Calculated properties

| Crystal | Symmetry | Functional | Remark | Elastic constant C11 [GPa] | Elastic constant C12 [GPa] | Elastic constant C13 [GPa] | Elastic constant C33 [GPa] | Elastic constant C44 [GPa] |
|---|---|---|---|---|---|---|---|---|
| CdPbSe2 | P-4m2 | DFT (PBEsol) | doubtful: the cell is unstable against strain in DFT | 51.36 | 31.35 | 39.74 | 53.54 | -16.58 |